formula, symmetry, system, method, remark, electron affinity [eV], expt.
magnesium diiodide, P3m1, "2D form, 1 monolayer", HSE06+D3, -, 2.46, -
BeHgZnTe3, Imm2, "(010) surface, 4.3 Å film", DFT (LDA), -, 3.41, -
YSc2InN4, Imma, "(110) surface, 4.6 Å film", DFT-r2SCAN, -, 2.26, -
(100) SnGe₃ surface, C2, H-terminated 10.4 Å slab, BEEF-vdW, -, 4.09, -
(110) vanadium(III) nitride surface, I4₁md, film thickness 6.6 Å, HISS, -, 2.43, -
(010) Sc₂InAl₂N₅ surface, Imm2, film thickness 6.6 Å, DFT-r2SCAN, -, 2.29, -
Mo4S5Se2Te, Pm, "sheet, 2 layers", HSE06+D3, doubtful, 3.54, -
(001) Pb₂SnS₃ surface, Immm, film thickness 12.4 Å, HSE12s, -, 2.97, -
(010) copper indium disulfide surface, Pna2₁, film thickness 3.9 Å, r²SCAN+D3(BJ), -, 3.88, "CuInS2 (chalcopyrite, I-42d): electron affinity = 4.04 eV"
(001) germanium(II) telluride surface, P4/m, film thickness 9.9 Å, HISS, -, 4.19, "GeTe (R3m): electron affinity = 4.2 eV (2e+20 carriers per cm³, from Al-Al2O3-GeTe junction, tunnelling)"
(010) SrMgSn surface, Pnma, film thickness 9.7 Å, r²SCAN+rVV10, -, 2.97, -
Rb₂ZrBr₆, -, "slab cut parallel to the (111) plane, roughly 12 angstroms thick, using the ordered phase's crystallographic axes, outermost rubidium atoms replaced by thallium", DFT-PBEsol, -, 4.11, -